- bare Ru(0001), reaction [C4H9S]* + AlEt3 → Et* + [C4H9S]AlEt2 (AlEt3 = triethylaluminium) at a full inhibitor layer of butanethiol (bound by BuSH → C4H9S* + ½ H2; 5.7 per nm²), 1.57 nm² cell: optB88-vdW//r²SCAN+rVV10 (remark: not checked against measurements; from a constrained structure, not a true saddle) transition-state energy referenced to the reactants at infinite separation 2.91 eV, reaction barrier from the adsorbed state 3.61 eV
- Cu(111) (clean surface), reaction [C6H6N]* + TiBr4 → Br* + [C6H6N]TiBr3 at a full inhibitor layer of aniline (bound by aniline → C6H6N* + ½ H2; 5.4 per nm²), less one molecule per cell,, 1.48 nm² supercell: r²SCAN+rVV10 (remark: not checked against measurements; a lower path may exist; from a constrained structure, not a true saddle; the top may be a constrained point on the way into the layer) transition-state energy referenced to the reactants at infinite separation 0.86 eV, reaction barrier from the adsorbed state 1.29 eV
- amorphous Al2O3 surface with an OH density of 7.2 nm⁻², reaction [C8H19O3P]* + Mo(CO)6 → [C8H19O3P]Mo(CO)5* + CO at a full inhibitor layer of octylphosphonic acid (bound by OctPO3H2 → OctPO3H2*; 4.5 per nm²), 1.11 nm² supercell: r²SCAN+rVV10 (remark: not checked against measurements; from a constrained structure, not a true saddle; one patch of a glass that a learned potential made; the reference layer relaxed to a lower form; the slab has a lower form) transition-state energy referenced to the reactants at infinite separation 4.40 eV, reaction barrier from the adsorbed state 4.92 eV
- bare TiN(100), reaction [C2H3O2]* + Ru(cymene)(chd) → [C2H3O2]Ru(cymene)* + chd (Ru(cymene)(chd) = (1,3-cyclohexadiene)(p-cymene)ruthenium) at a full inhibitor layer of acetic acid (bound by AcOH → C2H3O2* + ½ H2; 5.6 per nm²), 1.78 nm² cell: rev-vdW-DF2//r²SCAN+rVV10 (remark: not checked against measurements; from a constrained structure, not a true saddle; its electronic state is in doubt) transition-state energy referenced to the reactants at infinite separation 4.75 eV, reaction barrier from the adsorbed state 5.25 eV
- amorphous HfO2 surface with an OH density of 6.7 nm⁻², reaction O-H* + HfCl4 → O-HfCl3* + HCl at a full inhibitor layer of dichlorodimethylsilane (bound by SiMe2Cl2 + H* → SiC2H6Cl* + HCl; 3.3 per nm²), less one molecule per cell,, 1.19 nm² supercell: rev-vdW-DF2//r²SCAN+rVV10 (remark: not checked against measurements; one patch of a glass that a learned potential made) transition-state energy referenced to the reactants at infinite separation 0.12 eV, reaction barrier from the adsorbed state 1.00 eV, transition-state energy difference between the inhibited and uninhibited surfaces (inhibited − uninhibited, each at its best site) 1.43 eV, reaction energy before product desorption, relative to the separated reactants -0.20 eV, reaction energy from the separated reactants to the separated products -0.10 eV
- Si(100)-(2×1), with one H on each dimer atom, carrying the product of Mo(C6H6)2 → Mo(C6H6)* + C6H6, reaction Mo(C6H6)* + H2 → Mo(H2)* + C6H6 (with further changes of bonds, with the co-reactant's H-H bond parted), 1.18 nm² supercell: rev-vdW-DF2//r²SCAN+rVV10 (remark: not checked against measurements; a lower path may exist; other bonds change too; the precursor's own reaction is doubtful; the products lie above the transition state; the reference surface isn't in its lowest form; the reference surface relaxed to a lower form; the saddle covers only an earlier part of the step) transition-state energy referenced to the reactants at infinite separation 0.22 eV
- Si0.5Ge0.5(100) with OH on each dimer's Si and H on its Ge, on alternate sides of the row, reaction Ge-H* + MoOCl4 → Ge-(MoOCl4·H)*, 1.22 nm² supercell: HSE06-D3(BJ)//r²SCAN+rVV10 (remark: r2SCAN+rVV10 missed its lab check on barriers; one random arrangement of the alloy) transition-state energy referenced to the reactants at infinite separation -0.55 eV
- amorphous SiO2 with 4.1 OH per nm², reaction O-H* + MoO2Cl2 → O-MoO2Cl* + HCl at a full inhibitor layer of (dimethylamino)dimethyl(octyl)silane (bound by SiMe2(nOct)(NMe2) + H* → SiC10H23* + C2H7N; 2.8 per nm²), less one molecule per cell,, 1.45 nm² cell: ωB97M-V//r²SCAN+rVV10 (remark: not checked against measurements; one patch of a glass that a learned potential made; the reference layer relaxed to a lower form; the slab has a lower form) transition-state energy referenced to the reactants at infinite separation 0.37 eV, reaction barrier from the adsorbed state 1.06 eV, reaction energy before product desorption, relative to the separated reactants 0.15 eV, reaction energy from the separated reactants to the separated products 0.18 eV
- hydroxylated h-La2O3(0001) with 10.0 OH nm⁻², reaction Ru(tmm)(CO)3 → Ru(tmm)(CO)2* + CO (Ru(tmm)(CO)3 = tricarbonyl(trimethylenemethane)ruthenium) at a full inhibitor layer of butanethiol (bound by BuSH + OH* → C4H9S* + H2O; 5.8 per nm²), less one molecule per cell,, 1.20 nm² supercell: ωB97M-V//r²SCAN+rVV10 (remark: not checked against measurements; from a constrained structure, not a true saddle; the slab has a lower form; the surface has many forms, and lower ones may exist) transition-state energy referenced to the reactants at infinite separation 3.31 eV, reaction barrier from the adsorbed state 4.00 eV, transition-state energy difference between the inhibited and uninhibited surfaces (inhibited − uninhibited, each at its best site) 2.51 eV
- native oxide of molybdenum, modeled as amorphous MoO3 with 4.1 OH per nm², reaction Ru(tmm)(CO)3 → Ru(tmm)(CO)2* + CO (Ru(tmm)(CO)3 = tricarbonyl(trimethylenemethane)ruthenium) at a full inhibitor layer of butanethiol (bound by BuSH + OH* → C4H9S* + H2O; 4.1 per nm²), 1.46 nm² supercell: HSE06-D3(BJ)//r²SCAN+rVV10 (remark: not checked against measurements; an unconfirmed saddle; one patch of a glass that a learned potential made) transition-state energy referenced to the reactants at infinite separation 2.24 eV, reaction barrier from the adsorbed state 2.99 eV, transition-state energy difference between the inhibited and uninhibited surfaces (inhibited − uninhibited, each at its best site) 1.21 eV
- amorphous Ta2O5 surface with an OH density of 4.7 nm⁻², reaction O-H* + MoCl5 → O-MoCl4* + HCl at a full inhibitor layer of trimethoxy(propyl)silane (bound by Si(nPr)(OMe)3 + H* → SiC5H13O2* + CH4O; 1.6 per nm²), less one molecule per cell,, 1.27 nm² supercell: optB88-vdW//r²SCAN+rVV10 (remark: not checked against measurements; one patch of a glass that a learned potential made; the slab has a lower form) transition-state energy referenced to the reactants at infinite separation -0.94 eV, reaction barrier from the adsorbed state 0.48 eV, transition-state energy difference between the inhibited and uninhibited surfaces (inhibited − uninhibited, each at its best site) 1.17 eV, reaction energy before product desorption, relative to the separated reactants -1.54 eV, reaction energy from the separated reactants to the separated products -1.23 eV
- bare cubic TaN(100), distorted, reaction MoOCl4 → MoOCl3* + Cl*, 1.54 nm² cell: rev-vdW-DF2//r²SCAN+rVV10 (remark: r2SCAN+rVV10 missed its lab check on barriers; a structure isn't fully relaxed; its electronic state is in doubt; other bonds change too; the ideal slab's distortion is peculiar to this cell) transition-state energy referenced to the reactants at infinite separation -6.31 eV, greatest barrier out of a local minimum on the reaction path 0.48 eV
- w-CoO(0001) with a bridging OH density of 5.7 × 10¹⁴ cm⁻² (Co native oxide model), reaction O-[C3H9Si]* + HfCl4 → O-HfCl3* + [C3H9Si]Cl at a full inhibitor layer of (dimethylamino)trimethylsilane (bound by SiMe3(NMe2) + H* → SiC3H9* + C2H7N; 2.8 per nm²), 1.40 nm² supercell: HSE06-D3(BJ)//r²SCAN+rVV10 (remark: not checked against measurements) transition-state energy referenced to the reactants at infinite separation 0.50 eV, reaction barrier from the adsorbed state 0.94 eV
- W(110) (clean surface), reaction [C8H17O3P]H* + HfCl4 → [C8H17O3P]HfCl3* + HCl at a full inhibitor layer of octylphosphonic acid (bound by OctPO3H2 → PC8H18O3* + ½ H2; 5.4 per nm²), less one molecule per cell,, 1.48 nm² supercell: rev-vdW-DF2//r²SCAN+rVV10 (remark: not checked against measurements; the reference layer relaxed to a lower form; the top may be a constrained point on the way into the layer) transition-state energy referenced to the reactants at infinite separation 2.92 eV
- Mo(110) (clean surface), reaction Mo(CO)6 → Mo(CO)5* + CO* at a full inhibitor layer of N,N-dimethylaniline (bound by PhNMe2 → C8H10N* + ½ H2; 2.0 per nm²), 1.54 nm² supercell: r²SCAN+rVV10 (remark: not checked against measurements; from a constrained structure, not a true saddle) transition-state energy referenced to the reactants at infinite separation -0.30 eV, reaction barrier from the adsorbed state 0.32 eV, transition-state energy difference between the inhibited and uninhibited surfaces (inhibited − uninhibited, each at its best site) 5.02 eV
- bare Co(0001), reaction CoCp2 → Co(C5H5)* + C5H5* (CoCp2 = bis(cyclopentadienyl)cobalt) at a full inhibitor layer of butanethiol (bound by BuSH → C4H9S* + ½ H2; 6.1 per nm²), 1.47 nm² cell: rev-vdW-DF2//r²SCAN+rVV10 (remark: not checked against measurements; a surface atom is drawn up, over an unknown barrier; from a constrained structure, not a true saddle) transition-state energy referenced to the reactants at infinite separation 4.64 eV, transition-state energy difference between the inhibited and uninhibited surfaces (inhibited − uninhibited, each at its best site) 5.50 eV
- NH2/NH-terminated amorphous Si3N4 (4.3 NH2/nm², 4.3 NH/nm²), reaction N-H* + Mn(iPr-amd)2 → N-Mn(iPr-amd)* + HiPr-amd (Mn(iPr-amd)2 = bis(N,N'-diisopropylacetamidinato)manganese), 2.33 nm² supercell: HSE06-D3(BJ)//r²SCAN+rVV10 (remark: r2SCAN+rVV10 missed its lab check on barriers; a higher saddle may lie on the way; its edge-sharing tetrahedra may be unusually reactive; one patch of a glass that a learned potential made; the slab has a lower form) transition-state energy referenced to the reactants at infinite separation -1.30 eV